DFT results

Task: estimate the r2SCAN+rVV10 result for monoclinic Hg2TlRbCl6 (space group No. 15).
Answer: field gradient Vzz (Rb) -2.21 ×10²¹ V/m², field gradient's asymmetry (Rb) 0.32, quadrupole coupling size (Rb) 7.14 MHz, highest NQR line (Rb) 3.63 MHz, field gradient Vzz (Tl) -8.65 ×10²¹ V/m² and field gradient's asymmetry (Tl) 0.18

Q: What does r²SCAN give for rhombohedral Sc3HoLi4Se8 (space group No. 166)?
A: The distance to the next valence band is 0.00 eV.

Task: estimate the r2SCAN+U result for orthorhombic Mn2HoO5 (space group No. 55).
Answer: mean electron effective mass 4.50 electron masses

Q: What does r2SCAN+rVV10 give for Ga(HF2)F2 (space group C2/c)?
A: The mean electron effective mass is 0.58 electron masses.

Q: What does r²SCAN give for tetragonal Al2ZnCu4V (space group No. 123)?
A: The resistivity times mean free path along worst axis is 45.3 ×10⁻¹⁶ Ω m².

Task: estimate the r2SCAN+rVV10 result for In3Se (space group R-3m).
Answer: states at the Fermi level per eV per atom of its element (In 5s) 0.12, states at the Fermi level per eV per atom of its element (In 5p) 0.27 and states at the Fermi level per eV per atom of its element (Se 4p) 0.17

Task: estimate the r²SCAN result for GdNi4P2 (space group P42/mnm).
Answer: resistivity times mean free path along worst axis 19.3 ×10⁻¹⁶ Ω m²

Q: What does r²SCAN give for Y5AlSi2 (space group I4/mcm)?
A: The mean Bader charge (Y) is 1.38 e, the mean Bader charge (Al) is -2.58 e and the mean Bader charge (Si) is -2.14 e.

Task: estimate the r2SCAN+rVV10 result for Li2Tl2NpTe4 (space group C2/m).
Answer: calculated least direct gap 0.97 eV and calculated band gap with spin-orbit coupling 0.63 eV

Q: What does r2SCAN+rVV10 give for orthorhombic Th2RbSe6 (space group No. 71)?
A: The elastic constant (C11) is 101 GPa, the elastic constant (C12) is 24.6 GPa, the elastic constant (C13) is 26.5 GPa, the elastic constant (C22) is 128 GPa, the elastic constant (C23) is 22.3 GPa and the elastic constant (C33) is 49.0 GPa.

Task: estimate the r²SCAN result for tetragonal Cu2PS4 (space group No. 121).
Answer: formation energy -0.33 eV per atom

Task: estimate the r²SCAN result for monoclinic Zn6PtPd3 (space group No. 11).
Answer: volume 14.1 Å³ per atom